First-principles data

| crystal | space group | system | theory | remark | formation energy [eV] |
|---|---|---|---|---|---|
| Ga₃Al₂P₂Sb₃ | R3m, rhombohedral | neutral Ga on the Al site (next to 3 P and 1 Sb), 30-atom simulation cell, with respect to the elemental phases | PBEsol | - | 0.30 |
| Y₄AuGaO | P2₁/m, monoclinic | neutral Au vacancy, 28-atom simulation cell, with respect to the elemental phases | PET-OMAD-S (machine-learned potential) | - | 2.44 |
| Sr2LaSbO6 | P21/c | neutral Sb vacancy, 40-atom cell, from the pure elements | HSE06 | doubtful: it includes the strain energy of another functional's geometry | 14.46 |
| Cs2SrCdCl6 | Fm-3m | neutral Cs vacancy, 30-atom cell, from the pure elements | vdW-DF2 | doubtful: it includes the strain energy of another functional's geometry | 6.16 |
| TaNb₇N₅ | Amm2, orthorhombic | neutral Nb vacancy (site 1 of 4), 26-atom simulation cell, with respect to the elemental phases | r2SCAN | - | 2.57 |
| Cd₃Zn₂SSe₄ | Cm, monoclinic | neutral Zn on the Cd site (next to 4 Se), 30-atom simulation cell, with respect to the elemental phases | r2SCAN | - | -0.24 |
| PdNiCu | I4mm, tetragonal | neutral Cu vacancy, 27-atom simulation cell, with respect to the elemental phases | PET-OMat-S (machine-learned potential) | - | 1.46 |
| IrPdZnSn | I4̄m2, tetragonal | neutral Zn on the Ir site, 32-atom simulation cell, with respect to the elemental phases | r2SCAN | - | 1.22 |
| K2Ag2TiSe4 | C222 | neutral Ti vacancy, 36-atom cell, from the pure elements | r2SCAN | - | 7.09 |
| TlCuMnSe₂ | I4̄m2, tetragonal | neutral Se vacancy, 25-atom simulation cell, with respect to the elemental phases | HSE06 | not the ground state; doubtful: it includes the strain energy of another functional's geometry | 3.09 |
| FePt (iron platinum) | Pmma, orthorhombic | neutral Pt vacancy, supercell size: 32 atoms, chemical potential limit: Fe-rich | r²SCAN+rVV10 | doubtful: it includes the strain energy of another functional's geometry | 1.84 |
| Hf₃Zr₂C₃N₂ | P1, triclinic | neutral Hf vacancy (site 3 of 3), 30-atom simulation cell, with respect to the elemental phases | r2SCAN | - | 8.06 |